Calculated properties

Cd2Si2AsP3 in C2, on the lattice of Cd2Ge2AsP3 by HSE -> avg. NN distance r_NN 2.388 Å, ⟨d⟩ from the Si site to its 4 NNs 2.323 Å
PtSeTe in C2/m, +1.5% shear strain between [010] and [001] by r2SCAN+D3(BJ) -> avg. NN distance r_NN 2.574 Å, smallest first-neighbour distance of platinum 2.522 Å, longest center-to-vertex distance in the Pt coordination polyhedron 2.684 Å
wurtzite beryllium sulphide, under biaxial strain of +1.5% in the (11-20) plane, other dimensions fixed by r²SCAN -> avg. NN distance r_NN 2.124 Å, smallest first-neighbour distance of beryllium 2.124 Å, longest center-to-vertex distance in the Be coordination polyhedron 2.149 Å
In in I4/mmm, +1.6% uniaxial strain along [110], other dimensions held by r²SCAN -> avg. NN distance r_NN 3.235 Å, smallest first-neighbour distance of indium 3.235 Å, longest center-to-vertex distance in the In coordination polyhedron 3.438 Å
monoclinic Sn3S5Te in Cm, using the W3S5Te cell parameters by rVV10 -> avg. NN distance r_NN 2.477 Å, ⟨d⟩ from the Sn site to its 6 NNs 2.760 Å
rhombohedral NaFeO3 in R-3c, using the NaRuO3 cell parameters by GGA-PBEsol -> avg. NN distance r_NN 1.996 Å, ⟨d⟩ from the Fe site to its 6 NNs 1.908 Å
rhombohedral BaCaBiAsO6 in R3, using the BaCaBiSbO6 cell parameters by r²SCAN -> avg. NN distance r_NN 2.068 Å, ⟨d⟩ from the As site to its 6 NNs 1.911 Å
orthorhombic AgAlSTe in I212121, using the AgGaSTe cell parameters by r²SCAN -> avg. NN distance r_NN 2.453 Å, ⟨d⟩ from the Al site to its 4 NNs 2.443 Å
trigonal Zr2SnS2Se4 in P3m1, uniaxially strained by +2.4% along [11-20], zero transverse strain by r2SCAN+D3(BJ) -> avg. NN distance r_NN 2.636 Å, smallest first-neighbour distance of sulfur 2.565 Å, longest center-to-vertex distance in the S coordination polyhedron 2.629 Å
trigonal Li2BaSe2 in P-3m1, using the Li2BaS2 cell parameters by r²SCAN -> avg. NN distance r_NN 2.587 Å, ⟨d⟩ from the Se site to its 4 NNs 2.554 Å
orthorhombic vanadium monoboride (VB) in Pnma, using the MnB cell parameters by r²SCAN -> avg. NN distance r_NN 1.967 Å, ⟨d⟩ from the V site to its 7 NNs 2.182 Å
cubic Pb2AlTaO6 in Fm-3m, under biaxial strain of -3% in the (001) plane, other dimensions fixed by HSE -> avg. NN distance r_NN 2.046 Å, smallest first-neighbour distance of oxygen 1.853 Å, longest center-to-vertex distance in the O coordination polyhedron 1.983 Å
alpha-silver aluminum oxide, under biaxial strain of +1.6% in the (0001) plane, other dimensions fixed by r²SCAN -> avg. NN distance r_NN 1.981 Å, smallest first-neighbour distance of oxygen 1.936 Å, longest center-to-vertex distance in the O coordination polyhedron 2.117 Å
tetragonal HfNi6Al in P4/mmm, using the HfNi6Sn cell parameters by r²SCAN -> avg. NN distance r_NN 2.558 Å, ⟨d⟩ from the Al site to its 12 NNs 2.564 Å
KCd2InSe4 in I-42m, +3% biaxial strain in the (001) plane, other dimensions held by r²SCAN -> avg. NN distance r_NN 2.730 Å, smallest first-neighbour distance of indium 2.612 Å, longest center-to-vertex distance in the In coordination polyhedron 2.612 Å
La2Ag6AlGa3 in P-6m2, on the lattice of Sr2Ag6AlGa3 by GGA-PBEsol -> avg. NN distance r_NN 2.791 Å, ⟨d⟩ from the La site to its 18 NNs 3.481 Å
villiaumite (sodium fluoride), under biaxial strain of +3% in the (111) plane, other dimensions fixed by r²SCAN -> avg. NN distance r_NN 2.337 Å, smallest first-neighbour distance of fluorine 2.337 Å, longest center-to-vertex distance in the F coordination polyhedron 2.337 Å
orthorhombic MgHg3S3Te in Pmn21, using the CdHg3S3Te cell parameters by r²SCAN -> avg. NN distance r_NN 2.564 Å, ⟨d⟩ from the Mg site to its 4 NNs 2.566 Å
orthorhombic Sc2Se2Te in Immm, under biaxial strain of +1.5% in the (100) plane, other dimensions fixed by r²SCAN -> avg. NN distance r_NN 2.745 Å, smallest first-neighbour distance of selenium 2.699 Å, longest center-to-vertex distance in the Se coordination polyhedron 2.745 Å
tetragonal Cu3Sn in I4/mmm, using the Cu3Ge cell parameters by r²SCAN -> avg. NN distance r_NN 2.592 Å, ⟨d⟩ from the Sn site to its 12 NNs 2.596 Å
orthorhombic MgZn4S3Te2 in Imm2, using the CdZn4S3Te2 cell parameters by HSE -> avg. NN distance r_NN 2.463 Å, ⟨d⟩ from the Mg site to its 4 NNs 2.615 Å
rhombohedral CuGaGe2O6 in R3, using the CuGaSn2O6 cell parameters by r²SCAN -> avg. NN distance r_NN 1.969 Å, ⟨d⟩ from the Ge site to its 6 NNs 1.991 Å
rock-salt TiC in Fm-3m, +2% uniaxial strain along [111], other dimensions held by r²SCAN -> avg. NN distance r_NN 2.178 Å, smallest first-neighbour distance of carbon 2.178 Å, longest center-to-vertex distance in the C coordination polyhedron 2.178 Å
monoclinic YK2BiSeS3 in Pm, using the YTl2BiSeS3 cell parameters by r²SCAN -> avg. NN distance r_NN 2.900 Å, ⟨d⟩ from the K site to its 6 NNs 3.244 Å